CuZn2MnS4 [I-42m]; r²SCAN; mean on site force constant (Cu): 83 N/m; mean on site force constant (Zn): 106 N/m; mean on site force constant (Mn): 134 N/m; mean on site force constant (S): 141 N/m